DFT results

Calculations on wurtzite BeTe in P63mc (+0.75% biaxial strain in the (11-20) plane) with DFT (PBEsol) yield a lowest optical phonon at the zone centre (negative if imaginary) of 65.62 cm⁻¹, a mean lattice thermal conductivity at 300 K of 65.25 W/(m K), a lattice thermal conductivity across the c axis at 300 K of 66.46 W/(m K), a lattice thermal conductivity along the c axis at 300 K of 62.82 W/(m K) and a mean lattice thermal conductivity at 300 K with a single isotope of each element of 127.7 W/(m K).
With DFT (r2SCAN), we obtain for GaRhRuZr in F-43m (+1.12% shear strain between [110] and [001]) a lowest optical phonon at the zone centre (negative if imaginary) of 174.8 cm⁻¹.
Calculations on Al2Ag2La in I4/mmm (at 6 GPa) with PET-OMAD-S (machine-learned potential) (remark: doubtful: it relaxed to a cell whose proportions differ from the given one's by over 8%) yield a lowest optical phonon at the zone centre (negative if imaginary) of 104.0 cm⁻¹.
Calculations on InSrO6I in P312 with GAM yield a lowest optical phonon at the zone centre (negative if imaginary) of 104.8 cm⁻¹, a mean electronic relative permittivity of 3.341, a long-wavelength refractive index (mean over directions) of 1.828 and a birefringence (extraordinary less ordinary index) of -0.158.
With hybrid DFT (HSE06), we obtain for InNiPtHf in F-43m a lowest optical phonon at the zone centre (negative if imaginary) of 61.58 cm⁻¹.
With DFT (PBEsol), we obtain for Al3P2As in Imm2 (-1.6% biaxial strain in the (001) plane) a lowest optical phonon at the zone centre (negative if imaginary) of 101.4 cm⁻¹, a mean lattice thermal conductivity at 300 K of 40.65 W/(m K) and a mean lattice thermal conductivity at 300 K with a single isotope of each element of 40.65 W/(m K).
Calculations on scheelite zirconium germanate (-1.6% biaxial strain in the (100) plane) with PET-OMAD-S (machine-learned potential) yield a lowest optical phonon at the zone centre (negative if imaginary) of 160.4 cm⁻¹.
Calculations on GaAg2BO4 in I-4 (-0.75% biaxial strain in the (001) plane) with DFT (r2SCAN) yield a lowest optical phonon at the zone centre (negative if imaginary) of 63.53 cm⁻¹.